First-principles data

crystal, symmetry, functional, result
triclinic C16H20N6O8Zn, "P-1, no. 2", r2SCAN+rVV10, d_NN(Zn–O) 2.06 angstrom
rhombohedral CuF6Sr, "R-3m, no. 166", r2SCAN meta-GGA, d_NN(Cu–F) 1.82 angstrom; d_NN(Sr–F) 2.63 angstrom
tetragonal CoHf2Zn, "P4/mmm, no. 123", r2SCAN meta-GGA, d_NN(Hf–Co) 2.76 angstrom; d_NN(Hf–Zn) 2.84 angstrom
hexagonal AgInLa, "P-62m, no. 189", r2SCAN meta-GGA, d_NN(Ag–In) 2.91 angstrom; d_NN(La–Ag) 3.22 angstrom
TbRu3B2, P6/mmm, r2SCAN meta-GGA, d_NN(Ru–B) 2.19 angstrom; closest Tb–Tb contact distance 3.02 angstrom
monoclinic Mg2N4TiZr, "P2/m, no. 10", r2SCAN meta-GGA, d_NN(Ti–N) 2.11 angstrom; d_NN(Zr–N) 2.19 angstrom; d_NN(Mg–N) 2.21 angstrom
BiGa2IrO8, Cmmm, r2SCAN meta-GGA, d_NN(Ir–O) 1.94 angstrom; d_NN(Ga–O) 1.98 angstrom; d_NN(Bi–O) 2.07 angstrom
monoclinic Au4Mg2Pd3, "C2/m, no. 12", r2SCAN meta-GGA, d_NN(Mg–Au) 2.75 angstrom; d_NN(Mg–Pd) 2.76 angstrom
orthorhombic AlFeO5Sr2, "Cmc21, no. 36", r2SCAN+U, d_NN(Al–O) 1.74 angstrom; d_NN(Fe–O) 1.87 angstrom; d_NN(Sr–O) 2.49 angstrom
hexagonal Al3CoIrNiZr3, "P-6, no. 174", r2SCAN meta-GGA, d_NN(Ni–Al) 2.44 angstrom; d_NN(Zr–Co) 2.69 angstrom; d_NN(Ir–Al) 2.70 angstrom
cubic AgIn5O8, "F-43m, no. 216", r2SCAN meta-GGA, d_NN(In–O) 2.14 angstrom; d_NN(Ag–O) 2.24 angstrom
Pb3BrCl5, C2/m, r2SCAN+rVV10, d_NN(Pb–Cl) 2.84 angstrom; d_NN(Pb–Br) 2.98 angstrom
orthorhombic CaLaZn4, "Imm2, no. 44", r2SCAN meta-GGA, closest Zn–Zn contact distance 2.62 angstrom; d_NN(Ca–Zn) 3.12 angstrom; d_NN(La–Zn) 3.14 angstrom
C14H17N5OS2Zn, P-1, r2SCAN+rVV10, d_NN(C–H) 1.08 angstrom; d_NN(C–N) 1.18 angstrom; d_NN(C–O) 1.42 angstrom; d_NN(C–S) 1.61 angstrom; d_NN(Zn–N) 1.93 angstrom
orthorhombic FeNi, "Pmma, no. 51", r2SCAN meta-GGA, d_NN(Fe–Ni) 2.47 angstrom
tetragonal Cr2MnV3, "P4/mmm, no. 123", r2SCAN meta-GGA, d_NN(V–Cr) 2.54 angstrom; d_NN(V–Mn) 2.55 angstrom